Compound & Symmetry & Theory & Remark & Result \\
\hline
C12H22Er2O23 & P1 & DFT-HSE06 & 4f levels left out & calculated min. direct gap 6.41 eV \\
lithium cobalt aluminum oxide Li2CoAlO4 & C2/m & DFT-HSE06 & - & calculated min. direct gap 4.55 eV; calculated SOC-corrected band gap 4.54 eV \\